Simulation summary

Crystal  Space group  Method  Result
MgCrNi6  P4/mmm  DFT (r2SCAN)  ΔH_f -0.01 eV/atom
BiSbCl₆  No. 1  r2SCAN shifted to the HSE06 gap with spin–orbit coupling  threshold energy for direct absorption of 1 per micrometer 2.99 eV; theoretical absorption onset relative to the band gap 0.31 eV; threshold energy for direct absorption of 10 per micrometer 3.34 eV; α_dir(589 nm) 0.00 per μm; theoretical maximum power conversion efficiency of a 0.5 μm thick solar cell from direct absorption 5.0 %
Cs₂LiSrBr₅  No. 36  r2SCAN+rVV10  average Bader volume of Cs 38.7 Å3; average Bader volume of Li 4.1 Å3; average Bader volume of Sr 19.7 Å3; average Bader volume of Br 45.7 Å3
Cs₄PbU₃O₁₂  No. 229  DFT (r2SCAN)  nearest-neighbour bond length d(U–O) 1.93 Å; nearest-neighbour bond length d(Pb–O) 2.53 Å; nearest-neighbour bond length d(Cs–O) 3.15 Å
Mn₇V(PO₄)₁₂  No. 1  r2SCAN+U  total magnetic moment per atom 0.09 μ_B/atom
Pd2RhTe6  P-31m  r2SCAN+rVV10  real relative permittivity (n² − k²) at 633 nm -9.1; optical dielectric constant (imaginary part, 633 nm) 24
Tl₂CaNb₂O₇  No. 12  r2SCAN+rVV10 shifted to the HSE06 gap  n(0) 2.32; high-frequency relative permittivity 5.37; refractive index at 589 nm 2.41; double refraction at long wavelengths 0.150; double refraction for 589 nm light 0.173; threshold energy for direct absorption of 1 per micrometer 4.04 eV
BiMgPuO₆  No. 163  DFT (r2SCAN)  E above hull 39 meV atom⁻¹; crystal binding energy relative to isolated atoms 4.89 eV/atom; mass density 7.72 g/cc; formation energy E_f calculated with spin–orbit coupling (SOC) -2.203 eV/atom
C10H9N3O4  P-1  r2SCAN+rVV10  electron DOS effective mass 8.7 m₀; conduction-band effective DOS at 300 K 6.4e+20 cm⁻³; gap to the next-higher conduction band 0.23 eV; hole mass 17 m₀; DOS effective mass m*_DOS (holes) 13 m₀; N_v at 300 K 1.1e+21 cm⁻³
PtAu₂Bi₄  No. 65  r2SCAN+rVV10  unscreened Drude plasma frequency ħω_p 4.95 eV; smallest principal Drude plasma energy ħω_p 4.00 eV; lowest plasmon excitation energy 11.25 eV; −Re(ε)/Im(ε) at a wavelength of 633 nm 0.18; solar absorptance α_s (opaque) 37 %; luminous transmittance of a 10 nm thick film 24 %
Ac₂NpO₆  No. 58  DFT (r2SCAN)  ΔH_f -3.46 eV/atom
RbNa₃WO₅  No. 12  DFT (r2SCAN)  hole effective mass at 3° from the a axis 5.2 m₀; effective hole mass parallel to b 6.8 m₀; m_h at 3° to the (001) plane normal 22 m₀